Compound; Method; Most stable charge with Fermi level in mid gap [e]; Highest stable charge [e]; Lowest stable charge [e]
substitutional Ag on the S site in freestanding 2H-WS2 monolayer; HSE06; 0.00; 1; -1
in-plane W_Se + V_Se pair in a suspended 2H-WSe2 monolayer; HSE06; 0.00; 1; -1
Nb on Mo's site beside O on S's site in free-standing monolayer 2H-MoS2; HSE06; -1; 0.00; -1